Relaxed structures from a DFT study of the step Cl* + H* → HCl(g) (at two neighbouring top atoms (Ge-Cl and Ge-H)) on otherwise H-covered Si(111)

They can include metastable forms, forms that only their symmetry keeps from distorting, and reference structures, such as a clean host or a free molecule. Many lattices were held, and may come from another functional. Learned potentials proposed many of the starting structures, and made any amorphous part.

A slab (1 Cl, 2 Ge, 17 H and 70 Si atoms), relaxed in r2SCAN+rVV10 with the first 27 atoms held:
90
Lattice="11.5311 0 0 -5.7655 9.9862 0 0 0 24" pbc="T T F"
H 0 0 4.75
H 3.844 0 4.75
H 7.687 0 4.75
H -1.922 3.329 4.75
H 1.922 3.329 4.75
H 5.765 3.329 4.75
H -3.844 6.657 4.75
H 0 6.657 4.75
H 3.844 6.657 4.75
Si 0 0 6.24
Si 3.844 0 6.24
Si 7.687 0 6.24
Si -1.922 3.329 6.24
Si 1.922 3.329 6.24
Si 5.765 3.329 6.24
Si -3.844 6.657 6.24
Si 0 6.657 6.24
Si 3.844 6.657 6.24
Si 0 2.219 7.025
Si 3.844 2.219 7.025
Si 7.687 2.219 7.025
Si -1.922 5.548 7.025
Si 1.922 5.548 7.025
Si 5.766 5.548 7.025
Si -3.844 8.877 7.025
Si 0 8.877 7.025
Si 3.844 8.877 7.025
Si 0 2.22 9.374
Si 3.844 2.219 9.374
Si 7.688 2.219 9.374
Si -1.922 5.548 9.374
Si 1.922 5.549 9.375
Si 5.766 5.548 9.372
Si -3.844 8.878 9.37
Si 0 8.877 9.374
Si 3.844 8.878 9.374
Si 1.922 1.109 10.156
Si 5.767 1.11 10.159
Si 9.61 1.11 10.161
Si 0.001 4.438 10.162
Si 3.844 4.439 10.158
Si 7.688 4.438 10.158
Si -1.923 7.768 10.154
Si 1.923 7.768 10.161
Si 5.767 7.768 10.153
Si 1.923 1.106 12.506
Si 5.767 1.11 12.511
Si 9.61 1.11 12.515
Si 0 4.438 12.516
Si 3.847 4.439 12.51
Si 7.687 4.439 12.509
Si -1.925 7.77 12.503
Si 1.923 7.77 12.514
Si 5.771 7.77 12.502
Si 3.846 0 13.296
Si 7.689 0.001 13.301
Si -1.923 3.33 13.3
Si 1.925 3.325 13.289
Si 5.768 3.328 13.298
Si -3.842 6.657 13.294
Si -0.004 6.661 13.288
Si 3.851 6.66 13.287
Si -5.764 9.985 13.297
Si 3.845 0 15.647
Si 1.946 3.286 15.637
Si 5.767 3.329 15.648
Si 9.589 3.342 15.648
Si -3.842 6.658 15.645
Si -0.045 6.684 15.638
Si 3.893 6.684 15.637
Si 5.768 9.959 15.646
Si 7.69 0 15.652
Ge 1.928 5.552 16.343
Ge -0.007 2.21 16.446
Si 3.861 2.211 16.421
Si 7.684 2.22 16.413
Si 5.779 5.544 16.419
Si -1.934 5.55 16.42
Si -3.838 8.871 16.411
Si -0.001 8.887 16.419
Si 3.847 8.881 16.421
H 3.851 2.21 17.914
H 7.685 2.224 17.908
H -1.932 5.557 17.913
H 5.778 5.553 17.912
H -3.84 8.87 17.906
H -0.008 8.88 17.912
H 3.856 8.874 17.915
H 0.004 2.209 17.984
Cl 1.922 5.552 18.545

A slab (1 Cl, 2 Ge, 17 H and 70 Si atoms), relaxed in rev-vdW-DF2 with the first 27 atoms held:
90
Lattice="11.5311 0 0 -5.7655 9.9862 0 0 0 24" pbc="T T F"
H 0 0 4.75
H 3.844 0 4.75
H 7.687 0 4.75
H -1.922 3.329 4.75
H 1.922 3.329 4.75
H 5.765 3.329 4.75
H -3.844 6.657 4.75
H 0 6.657 4.75
H 3.844 6.657 4.75
Si 0 0 6.24
Si 3.844 0 6.24
Si 7.687 0 6.24
Si -1.922 3.329 6.24
Si 1.922 3.329 6.24
Si 5.765 3.329 6.24
Si -3.844 6.657 6.24
Si 0 6.657 6.24
Si 3.844 6.657 6.24
Si 0 2.219 7.025
Si 3.844 2.219 7.025
Si 7.687 2.219 7.025
Si -1.922 5.548 7.025
Si 1.922 5.548 7.025
Si 5.766 5.548 7.025
Si -3.844 8.877 7.025
Si 0 8.877 7.025
Si 3.844 8.877 7.025
Si 0 2.22 9.382
Si 3.844 2.219 9.382
Si 7.688 2.219 9.382
Si -1.921 5.547 9.382
Si 1.922 5.548 9.383
Si 5.766 5.547 9.381
Si -3.844 8.877 9.378
Si 0.001 8.877 9.382
Si 3.844 8.878 9.382
Si 1.922 1.108 10.173
Si 5.767 1.109 10.177
Si 9.61 1.11 10.179
Si 0.001 4.438 10.18
Si 3.845 4.439 10.176
Si 7.688 4.438 10.175
Si -1.923 7.768 10.171
Si 1.923 7.767 10.178
Si 5.768 7.767 10.169
Si 1.923 1.105 12.532
Si 5.768 1.109 12.538
Si 9.611 1.11 12.541
Si 0 4.437 12.542
Si 3.848 4.438 12.537
Si 7.688 4.438 12.535
Si -1.927 7.771 12.529
Si 1.924 7.769 12.54
Si 5.772 7.769 12.526
Si 3.846 0 13.332
Si 7.689 0.001 13.337
Si -1.923 3.329 13.336
Si 1.926 3.324 13.324
Si 5.768 3.328 13.334
Si -3.842 6.656 13.33
Si -0.005 6.662 13.322
Si 3.852 6.66 13.321
Si -5.763 9.984 13.331
Si 3.845 0 15.692
Si 7.69 0 15.696
Si 1.948 3.282 15.681
Si 5.768 3.329 15.692
Si 9.587 3.343 15.694
Si -3.843 6.658 15.688
Si -0.051 6.688 15.68
Si 3.898 6.686 15.679
Si 5.769 9.958 15.689
Ge 1.926 5.555 16.387
Ge -0.008 2.209 16.504
Si 3.863 2.21 16.476
Si 7.683 2.219 16.469
Si 5.781 5.543 16.474
Si -1.937 5.551 16.476
Si -3.838 8.87 16.466
Si -0.001 8.889 16.475
Si 3.848 8.882 16.476
H 3.854 2.208 17.982
H 7.683 2.221 17.976
H -1.935 5.559 17.982
H 5.78 5.552 17.98
H -3.839 8.869 17.974
H -0.009 8.882 17.981
H 3.857 8.875 17.982
H 0.004 2.206 18.057
Cl 1.918 5.557 18.608

A slab (1 Cl, 2 Ge, 17 H and 70 Si atoms), relaxed in PBEsol with the first 27 atoms held:
90
Lattice="11.5311 0 0 -5.7655 9.9862 0 0 0 24" pbc="T T F"
H 0 0 4.75
H 3.844 0 4.75
H 7.687 0 4.75
H -1.922 3.329 4.75
H 1.922 3.329 4.75
H 5.765 3.329 4.75
H -3.844 6.657 4.75
H 0 6.657 4.75
H 3.844 6.657 4.75
Si 0 0 6.24
Si 3.844 0 6.24
Si 7.687 0 6.24
Si -1.922 3.329 6.24
Si 1.922 3.329 6.24
Si 5.765 3.329 6.24
Si -3.844 6.657 6.24
Si 0 6.657 6.24
Si 3.844 6.657 6.24
Si 0 2.219 7.025
Si 3.844 2.219 7.025
Si 7.687 2.219 7.025
Si -1.922 5.548 7.025
Si 1.922 5.548 7.025
Si 5.766 5.548 7.025
Si -3.844 8.877 7.025
Si 0 8.877 7.025
Si 3.844 8.877 7.025
Si 0 2.219 9.374
Si 3.844 2.219 9.374
Si 7.688 2.219 9.373
Si -1.921 5.547 9.373
Si 1.922 5.548 9.374
Si 5.766 5.548 9.372
Si -3.844 8.877 9.37
Si 0.001 8.877 9.373
Si 3.844 8.878 9.374
Si 1.922 1.108 10.156
Si 5.767 1.109 10.159
Si 9.61 1.11 10.161
Si 0.001 4.438 10.162
Si 3.844 4.439 10.159
Si 7.688 4.438 10.157
Si -1.922 7.768 10.154
Si 1.923 7.767 10.161
Si 5.767 7.767 10.153
Si 1.923 1.106 12.508
Si 5.767 1.11 12.512
Si 9.611 1.11 12.515
Si 0 4.438 12.517
Si 3.847 4.438 12.511
Si 7.688 4.439 12.509
Si -1.925 7.77 12.505
Si 1.924 7.769 12.515
Si 5.771 7.77 12.503
Si 3.846 0 13.298
Si 7.689 0.001 13.302
Si -1.923 3.33 13.301
Si 1.926 3.325 13.291
Si 5.768 3.328 13.299
Si -3.842 6.657 13.296
Si -0.003 6.661 13.29
Si 3.851 6.66 13.29
Si -5.764 9.985 13.299
Si 3.846 0 15.649
Si 1.946 3.286 15.64
Si 5.769 3.33 15.649
Si 9.59 3.342 15.649
Si -3.842 6.658 15.646
Si -0.046 6.685 15.639
Si 3.895 6.684 15.64
Si 5.769 9.961 15.648
Si 7.691 0 15.653
Ge 1.927 5.554 16.347
Ge -0.007 2.211 16.448
Si 3.863 2.21 16.423
Si 7.685 2.22 16.415
Si 5.781 5.544 16.421
Si -1.935 5.551 16.422
Si -3.837 8.871 16.413
Si 0 8.888 16.421
Si 3.848 8.883 16.424
H 3.854 2.209 17.929
H 7.685 2.222 17.923
H -1.933 5.558 17.928
H 5.78 5.552 17.928
H -3.838 8.87 17.921
H -0.007 8.881 17.927
H 3.856 8.876 17.93
H 0.004 2.21 17.993
Cl 1.919 5.553 18.548
